We ran r2SCAN on tetragonal Zn2Sr3 (P4/mbm, tetragonal) and found that its energy of formation is -0.14 eV/atom.
When cubic CdGd2S4 (Fd-3m, cubic) is calculated with r2SCAN+rVV10, the energy of formation is -1.89 eV/atom.
We ran r2SCAN on cubic RhFe4Cr (F-43m, cubic) and found that its energy of formation is 0.02 eV/atom.
When monoclinic KRbSiSe3 (C2/m, monoclinic) is calculated with r2SCAN+rVV10, the energy of formation is -1.14 eV/atom.
We ran r2SCAN on tetragonal Ga2Pd2La (I4/mmm, tetragonal) and found that its energy of formation is -0.84 eV/atom.
We ran r2SCAN on CaZrWO6 (P-31c) and found that its energy of formation is -3.06 eV/atom.
When orthorhombic Zn2Ag3 (Immm, orthorhombic) is calculated with r2SCAN, the energy of formation is -0.03 eV/atom.
When cubic FeNb (Pm-3m, cubic) is calculated with r2SCAN, the energy of formation is 0.06 eV/atom.
We ran r2SCAN on Fe2RuRh9 (P4/mmm) and found that its energy of formation is -0.06 eV/atom.
When monoclinic NpAc2Tl3Se6 (C2/m, monoclinic) is calculated with r2SCAN+rVV10, the energy of formation is -1.54 eV/atom.
When Pd8AgAs2 (C2/m) is calculated with r2SCAN, the energy of formation is -0.25 eV/atom.
When rhombohedral FeV3Zr2 (R-3m, rhombohedral) is calculated with r2SCAN, the energy of formation is -0.05 eV/atom.
We ran r2SCAN+rVV10 on orthorhombic RuBaSi (Cmcm, orthorhombic) and found that its energy of formation is -0.60 eV/atom.
We ran r2SCAN+rVV10 on monoclinic Cd2Ba5Sb4O2 (C2/m, monoclinic) and found that its energy of formation is -1.56 eV/atom.
When monoclinic TcNaF5 (C2/c, monoclinic) is calculated with r2SCAN, the energy of formation is -2.63 eV/atom.
We ran r2SCAN+rVV10 on monoclinic BeTlNaF4 (P21/m, monoclinic) and found that its energy of formation is -2.95 eV/atom.
When rhombohedral UTh4O10 (R-3m, rhombohedral) is calculated with r2SCAN+U, the energy of formation is -4.17 eV/atom.
When cubic AlCuLuLi (F-43m, cubic) is calculated with r2SCAN, the energy of formation is -0.35 eV/atom.
When triclinic Li3FeVP4O14 (P1, triclinic) is calculated with r2SCAN+U, the energy of formation is -2.50 eV/atom.
We ran r2SCAN+U+rVV10 on trigonal CrHgSbCl6 (P312, trigonal) and found that its energy of formation is -0.95 eV/atom.
We ran r2SCAN on orthorhombic Ga3Ba2Si (Fmmm, orthorhombic) and found that its energy of formation is -0.58 eV/atom.
We ran r2SCAN on hexagonal Sn3RhRu2Sc3 (P-62m, hexagonal) and found that its energy of formation is -0.67 eV/atom.
When K2TcO2F4 (C2/m) is calculated with r2SCAN, the energy of formation is -2.43 eV/atom.
When orthorhombic RhY4S3 (Cmmm, orthorhombic) is calculated with r2SCAN, the energy of formation is -1.87 eV/atom.
When tetragonal K5O2Cl (I4/mcm, tetragonal) is calculated with r2SCAN, the energy of formation is -1.40 eV/atom.
When KTlZnF6 (P-31c) is calculated with r2SCAN, the energy of formation is -2.44 eV/atom.
We ran r2SCAN on monoclinic Mo2GaNaO8 (C2/c, monoclinic) and found that its energy of formation is -2.14 eV/atom.
When tetragonal GaCrTi2 (P4/mmm, tetragonal) is calculated with r2SCAN, the energy of formation is -0.28 eV/atom.
When orthorhombic NbTa2B4 (Immm, orthorhombic) is calculated with r2SCAN, the energy of formation is -0.84 eV/atom.
We ran r2SCAN on LuRuB4 (Pbam) and found that its energy of formation is -0.70 eV/atom.
We ran r2SCAN on tetragonal VTi2Sb (P42/mmc, tetragonal) and found that its energy of formation is -0.38 eV/atom.
We ran r2SCAN+rVV10 on rhombohedral CuBiP2Se6 (R-3, rhombohedral) and found that its energy of formation is -0.22 eV/atom.